Calculated properties

VW4Si10 (space group Fmmm) | PBEsol | density of electronic states g(E) within roughly 0.4 eV on either side of the Fermi level: 0.229 states/eV per atom | Hill shear modulus: 175.1 GPa | Hill Young's modulus E<sub>H</sub>: 416.3 GPa | Hill-averaged Poisson ratio: 0.189 | isotropic aggregate V<sub>P</sub>: 7.143 km s⁻¹ | S-wave velocity of the polycrystalline material: 4.424 km s⁻¹
rock-salt hafnium nitride | HISS | density of electronic states g(E) within roughly 0.4 eV on either side of the Fermi level: 0.249 states/eV per atom
orthorhombic ordered Ga<sub>0.5</sub>Al<sub>0.5</sub>Sb (space group C222, orthorhombic), Te at the Sb position (Te<sub>Sb</sub>), dopant: Te, 10% | N12 | density of electronic states g(E) within roughly 0.4 eV on either side of the Fermi level: 0.380 states/eV per atom
cubic Ca<sub>2</sub>AuAg (space group Fm-3m, cubic), neutral Ag vacancy (V<sub>Ag</sub>), 32 atoms per supercell | PBEsol | density of electronic states g(E) within roughly 0.4 eV on either side of the Fermi level: 0.629 states/eV per atom
orthorhombic IrCuIn<sub>4</sub> (space group Fmmm, orthorhombic), Ag at the Cu position (Ag<sub>Cu</sub>), 1/4 substitution | PBEsol | density of electronic states g(E) within roughly 0.4 eV on either side of the Fermi level: 0.507 states/eV per atom
rhombohedral ordered In<sub>3</sub>Se<sub>1.5</sub>S<sub>2.5</sub> (space group R3m, rhombohedral), Pb at the In position (Pb<sub>In</sub>) (next to 4 S), 1/12 substitution | PBEsol | density of electronic states g(E) within roughly 0.4 eV on either side of the Fermi level: 0.281 states/eV per atom
MgW4Ir5 (space group P4/mmm), Ta substituting for W (site 1 of 2), 1 in 16 | BEEF-vdW (remark: doubtful) | density of electronic states g(E) within roughly 0.4 eV on either side of the Fermi level: 0.597 states/eV per atom
monoclinic Sn<sub>5</sub>Ge<sub>5</sub>Si<sub>2</sub> (space group Pm, monoclinic) | r2SCAN | density of electronic states g(E) within roughly 0.4 eV on either side of the Fermi level: 0.048 states/eV per atom
hexagonal V<sub>2</sub>GaC (space group P6<sub>3</sub>/mmc, hexagonal), As at the Ga position (As<sub>Ga</sub>), 1/8 substitution | r2SCAN | density of electronic states g(E) within roughly 0.4 eV on either side of the Fermi level: 0.583 states/eV per atom
Sc4AgAl3 (space group Pmmm), neutral Sc-on-Al antisite (site 1 of 2), 32-atom cell | rMS-RPBEl | density of electronic states g(E) within roughly 0.4 eV on either side of the Fermi level: 0.750 states/eV per atom
Cu3Al (space group Pm-3n), Cd substituting for Al, 1 in 8 | PBEsol | density of electronic states g(E) within roughly 0.4 eV on either side of the Fermi level: 0.298 states/eV per atom
trigonal Ta<sub>2</sub>NbWS<sub>8</sub> (space group P3m1, trigonal) | LDA | density of electronic states g(E) within roughly 0.4 eV on either side of the Fermi level: 0.522 states/eV per atom